r2SCAN predicts that SrNi₂Si₂N [I4/mmm, No. 139] has a product of λ and the phonons' mean square energy of 266 meV² and a logarithmic mean energy of the phonons that couple in r2SCAN, with any correction for spin-orbit coupling of 22.9 meV.
r2SCAN gives Pt₃Ga₇ [Im3̄m, No. 229] a product of λ and the phonons' mean square energy of 76.2 meV² and a logarithmic mean energy of the phonons that couple in r2SCAN of 12.2 meV.
r2SCAN predicts that TiAlGe [Cmcm, No. 63] has a product of λ and the phonons' mean square energy of 225 meV² and a logarithmic mean energy of the phonons that couple in r2SCAN, with any correction for spin-orbit coupling of 23.4 meV.
r2SCAN gives NbPd₅Ag₂ [I4/mmm, No. 139] a product of λ and the phonons' mean square energy of 39 meV² and a logarithmic mean energy of the phonons that couple in r2SCAN of 14.1 meV.
r2SCAN predicts that antiperovskite La₃InN [Pm3̄m, No. 221] has a product of λ and the phonons' mean square energy of 129 meV² and a logarithmic mean energy of the phonons that couple in r2SCAN, with any correction for spin-orbit coupling of 14.1 meV.
r2SCAN gives NbMoB [Cmcm, No. 63] a product of λ and the phonons' mean square energy of 406 meV² and a logarithmic mean energy of the phonons that couple in r2SCAN, with any correction for spin-orbit coupling of 28.6 meV.
r2SCAN predicts that nickel nitride (Ni₃N) [P6₃22, No. 182] has a product of λ and the phonons' mean square energy of 345 meV² and a logarithmic mean energy of the phonons that couple in r2SCAN, with any correction for spin-orbit coupling of 23.0 meV.
r2SCAN gives Ni₇InAs₂ [I4/mmm, No. 139] a product of λ and the phonons' mean square energy of 80.6 meV² and a logarithmic mean energy of the phonons that couple in r2SCAN, with any correction for spin-orbit coupling of 12.0 meV.
r2SCAN predicts that V₃Mo₂Ru [Cmmm, No. 65] has a product of λ and the phonons' mean square energy of 235 meV² and a logarithmic mean energy of the phonons that couple in r2SCAN, with any correction for spin-orbit coupling of 25.0 meV.
r2SCAN predicts that Sc₄P₃S [I4/mmm, No. 139] has a product of λ and the phonons' mean square energy of 185 meV² and a logarithmic mean energy of the phonons that couple in r2SCAN, with any correction for spin-orbit coupling of 29.6 meV.
r2SCAN gives Tb₂Ni₂In [Cmmm, No. 65] a product of λ and the phonons' mean square energy of 61.2 meV² and a logarithmic mean energy of the phonons that couple in r2SCAN, with any correction for spin-orbit coupling of 11.9 meV.
r2SCAN gives ScNi₂Ge [P6₃/mmc, No. 194] a product of λ and the phonons' mean square energy of 129 meV² and a logarithmic mean energy of the phonons that couple in r2SCAN of 18.8 meV.
r2SCAN gives NaBa₂O [Cmme, No. 67] a product of λ and the phonons' mean square energy of 32 meV² and a logarithmic mean energy of the phonons that couple in r2SCAN, with any correction for spin-orbit coupling of 8.4 meV.
Eliashberg theory (on r2SCAN's linear response, with PBEsol's spin-orbit correction) predicts that ScTe [P63/mmc] has a product of λ and the phonons' mean square energy of 108.9 meV² and a logarithmic mean energy of the phonons that couple in r2SCAN, with any correction for spin-orbit coupling of 13.4 meV.
r2SCAN predicts that Sc₆Ru₅ [Immm, No. 71] has a product of λ and the phonons' mean square energy of 109 meV² and a logarithmic mean energy of the phonons that couple in r2SCAN, with any correction for spin-orbit coupling of 15.0 meV.
r2SCAN predicts that Sc₃MgRu₂ [P4/mmm, No. 123] has a product of λ and the phonons' mean square energy of 120 meV² and a logarithmic mean energy of the phonons that couple in r2SCAN, with any correction for spin-orbit coupling of 18.5 meV.
Eliashberg theory (on r2SCAN's linear response, with PBEsol's spin-orbit correction) gives LiPt₇ [Fm3̄m, No. 225] a product of λ and the phonons' mean square energy of 89 meV² and a logarithmic mean energy of the phonons that couple in r2SCAN, with any correction for spin-orbit coupling of 12.1 meV.
r2SCAN predicts that Hf₂AlSi [Amm2, No. 38] has a product of λ and the phonons' mean square energy of 167.2 meV² and a logarithmic mean energy of the phonons that couple in r2SCAN of 16.1 meV.
r2SCAN predicts that Ho₅SiSe₅ [C2/m, No. 12] has a product of λ and the phonons' mean square energy of 68.5 meV² and a logarithmic mean energy of the phonons that couple in r2SCAN, with any correction for spin-orbit coupling of 14.9 meV.
r2SCAN gives D88 Zr₅Si₃ a product of λ and the phonons' mean square energy of 137 meV² and a logarithmic mean energy of the phonons that couple in r2SCAN, with any correction for spin-orbit coupling of 20.1 meV.
r2SCAN predicts that FeB-type zirconium monogermanide has a product of λ and the phonons' mean square energy of 60.1 meV² and a logarithmic mean energy of the phonons that couple in r2SCAN, with any correction for spin-orbit coupling of 18.8 meV.
r2SCAN gives Ta₆Zn₇ [R3̄m, No. 166] a product of λ and the phonons' mean square energy of 79 meV² and a logarithmic mean energy of the phonons that couple in r2SCAN of 15.8 meV.
r2SCAN predicts that MgAg₂In [Fm3̄m, No. 225] has a product of λ and the phonons' mean square energy of 48.1 meV² and a logarithmic mean energy of the phonons that couple in r2SCAN, with any correction for spin-orbit coupling of 8.0 meV.
r2SCAN gives ThPtAl [P6̄2m, No. 189] a product of λ and the phonons' mean square energy of 47.5 meV² and a logarithmic mean energy of the phonons that couple in r2SCAN of 10.3 meV.